First-principles data

Within optB88-vdW, the neutral Ge vacancy (5-fold site) in Pd4La2Ge3Si [P-4m2] (30-atom host supercell) is found to have a density of states N(E) averaged over approximately E_F ± 0.4 eV of 0.544 states/eV per atom. CaZn [R-3m] was studied in PET-OMat-S (machine-learned potential), where its volume equals 29.9 Å^3/atom. Within SevenNet-l3i5 (machine-learned potential), a Hf-for-Sc substitution in Sc3C2 [R-3c] (1/18 substitution) is found to have an energy of substitution of -0.48 eV. the (010) GaFe5 surface [C2/m] (8.0 Å thick film) was studied in DFT-r2SCAN, where its density of states N(E) averaged over approximately E_F ± 0.2 eV equals 0.613 states/eV per atom, its spin polarization around the Fermi energy equals -32.93 % and its maximum spin magnetic moment on a single atom equals 2.929 μ_B.